Computed values

Task: estimate the MACE-MPA-0 (machine-learned potential) result for zirconium-site lead (Pb_Zr) (next to 6 N) in Zr3CN2 in P-3m1, No. 164 (1 in every 12 substituted).
Answer: substitution energy 6.14 eV

Q: What does MACE-MPA-0 (machine-learned potential) give for InScO3 in R-3, No. 148?
A: The bulk modulus is 162 GPa.